Simulation summary

formula; space group; case; method; density of electronic states g(E) within roughly 0.4 eV on either side of the Fermi level [states/eV per atom]
AlCuAg2; P2/m, no. 10; neutral Al vacancy defect (Vac_{Al}), 32-atom simulation cell; r2SCAN+SOC; 0.275
Ba2IrO4; I4/mmm; Cs substituting for Ba, 25% Cs; DFT (r2SCAN); 0.566
Ti8AlS9; R3m; far pair; MS0; 0.318
In4Ag15Au; P4/mmm, no. 123; Ga at the In position (Ga_{In}) (site 2 of 2), 1-in-8 replacement; DFT (LDA); 0.309